Q: What does PBEsol on HSE06 geometries give for Au on Si's site next to Bi on Si's site in diamond cubic Si (Fd-3m) (charge -1, spin 1/2, about C1 symmetry, nucleus: Bi with 3 Si at 2.62 Å and 1 Au at 2.78 Å, part of the defect, 3.81 Å from the atom with the most spin) (remark: the isotropic part lacks core polarization)?
A: The isotropic hyperfine constant a_iso of bismuth-209 is -98.6 MHz and the b for ²⁰⁹Bi (A∥ = a + 2b) is -4.63 MHz.